{"compound": "CdSnSSe", "space_group": "P2/m", "system": "biaxial ε∥ = -1.6%, (001) plane", "method": "DFT (r2SCAN)", "onset of strong absorption (10 per μm) [eV]": 1.484, "reflectance at 589 nm [%]": 47.77, "refractive index at 589 nm": 4.003, "refractive index at 193 nm": 1.135, "extinction coefficient at 193 nm": 1.885}
{"compound": "Ba3Al2O6", "space_group": "I4/mmm", "method": "DFT (r2SCAN)", "onset of strong absorption (10 per μm) [eV]": 5.032, "reflectance at 589 nm [%]": 11.32, "refractive index at 589 nm": 2.014, "extinction coefficient at 589 nm": 0.000, "refractive index at 193 nm": 2.316, "extinction coefficient at 193 nm": 0.366, "measured": "Ba3Al2O6 (Pa-3): refractive index = 1.735 (at 589 nm)"}
{"compound": "WZnCa₂O₆", "space_group": "I4/m", "system": "cell parameters taken from Sr₂ZnWO₆", "method": "hybrid DFT (HSE06)", "onset of strong absorption (10 per μm) [eV]": 4.782, "reflectance at 589 nm [%]": 13.19, "refractive index at 589 nm": 2.140, "extinction coefficient at 589 nm": 0.000, "refractive index at 193 nm": 1.890, "extinction coefficient at 193 nm": 1.274}
{"compound": "Ga4PAsSb2", "space_group": "Amm2", "method": "DFT (r2SCAN)", "onset of strong absorption (10 per μm) [eV]": 1.747, "reflectance at 589 nm [%]": 38.78, "refractive index at 589 nm": 4.107, "extinction coefficient at 589 nm": 0.868, "refractive index at 193 nm": 1.126, "extinction coefficient at 193 nm": 2.538}
{"compound": "ZnSr₂PSb", "space_group": "Cmc2₁", "system": "pressure: 4 GPa", "method": "hybrid DFT (HSE06)", "onset of strong absorption (10 per μm) [eV]": 2.209, "reflectance at 589 nm [%]": 32.57, "refractive index at 589 nm": 3.610, "extinction coefficient at 589 nm": 0.402, "refractive index at 193 nm": 1.368, "extinction coefficient at 193 nm": 2.051}
{"compound": "Sr₂OTe", "space_group": "P4/nmm", "system": "pressure: 8 GPa", "method": "evGW0@r²SCAN", "onset of strong absorption (10 per μm) [eV]": 4.257, "reflectance at 589 nm [%]": 14.75, "refractive index at 589 nm": 2.247, "extinction coefficient at 589 nm": 0.000, "refractive index at 193 nm": 2.472, "extinction coefficient at 193 nm": 1.264}
{"compound": "Al₂InAs₃", "space_group": "Cm", "system": "atomic ordering with Imm2 symmetry", "method": "DFT (r2SCAN)", "onset of strong absorption (10 per μm) [eV]": 2.659, "reflectance at 589 nm [%]": 31.88, "refractive index at 589 nm": 3.585, "extinction coefficient at 589 nm": 0.168, "refractive index at 193 nm": 1.375, "extinction coefficient at 193 nm": 2.622}
{"compound": "MgPb₃Se₄", "space_group": "I4/mmm", "method": "hybrid DFT (HSE06)", "onset of strong absorption (10 per μm) [eV]": 1.971, "reflectance at 589 nm [%]": 44.14, "refractive index at 589 nm": 4.844, "extinction coefficient at 589 nm": 0.729, "refractive index at 193 nm": 1.267, "extinction coefficient at 193 nm": 1.554}
{"compound": "PbZrBaO₅", "space_group": "C2/c", "method": "hybrid DFT (HSE06)", "onset of strong absorption (10 per μm) [eV]": 3.551, "reflectance at 589 nm [%]": 13.21, "refractive index at 589 nm": 2.142, "extinction coefficient at 589 nm": 0.000, "refractive index at 193 nm": 2.408, "extinction coefficient at 193 nm": 0.350}
{"compound": "BiInSi₂O₇", "space_group": "C2", "method": "hybrid DFT (HSE06)", "onset of strong absorption (10 per μm) [eV]": 5.547, "reflectance at 589 nm [%]": 8.577, "refractive index at 589 nm": 1.828, "extinction coefficient at 589 nm": 0.000, "refractive index at 193 nm": 2.246, "extinction coefficient at 193 nm": 0.470}
{"compound": "Cu₂B₂S₃Se", "space_group": "Pc", "system": "ε_[100] = +3%, uniaxial", "method": "DFT-PBEsol", "onset of strong absorption (10 per μm) [eV]": 2.662, "reflectance at 589 nm [%]": 31.38, "refractive index at 589 nm": 3.546, "extinction coefficient at 589 nm": 0.040, "refractive index at 193 nm": 2.741, "extinction coefficient at 193 nm": 1.645}
{"compound": "Cu₂SiSe₃", "space_group": "Cc", "method": "hybrid DFT (HSE06)", "onset of strong absorption (10 per μm) [eV]": 2.048, "reflectance at 589 nm [%]": 31.37, "refractive index at 589 nm": 3.463, "extinction coefficient at 589 nm": 0.515, "refractive index at 193 nm": 2.336, "extinction coefficient at 193 nm": 1.518}
{"compound": "Na2LiAsSe4", "space_group": "I-4", "method": "TASK", "onset of strong absorption (10 per μm) [eV]": 2.986, "reflectance at 589 nm [%]": 15.52, "refractive index at 589 nm": 2.300, "extinction coefficient at 589 nm": 0.018, "refractive index at 193 nm": 1.885, "extinction coefficient at 193 nm": 1.442}
{"compound": "HgCd₂MgS₄", "space_group": "I4̄2m", "system": "+1.6% uniaxial deformation along [100], cell otherwise fixed", "method": "hybrid DFT (HSE06)", "onset of strong absorption (10 per μm) [eV]": 3.624, "reflectance at 589 nm [%]": 17.56, "refractive index at 589 nm": 2.443, "extinction coefficient at 589 nm": 0.010, "refractive index at 193 nm": 2.542, "extinction coefficient at 193 nm": 1.077}
{"compound": "InAgTe₂", "space_group": "Pca2₁", "method": "evGW0@r²SCAN", "onset of strong absorption (10 per μm) [eV]": 1.573, "reflectance at 589 nm [%]": 30.72, "refractive index at 589 nm": 3.073, "extinction coefficient at 589 nm": 1.075, "refractive index at 193 nm": 1.415, "extinction coefficient at 193 nm": 2.071, "measured": "InAgTe2 (chalcopyrite, I-42d): refractive index = 3.4"}
{"compound": "Al₄PbBaSe₄Te₄", "space_group": "C222", "method": "evGW0@r²SCAN", "onset of strong absorption (10 per μm) [eV]": 3.236, "reflectance at 589 nm [%]": 22.27, "refractive index at 589 nm": 2.788, "extinction coefficient at 589 nm": 0.000, "refractive index at 193 nm": 2.069, "extinction coefficient at 193 nm": 2.033}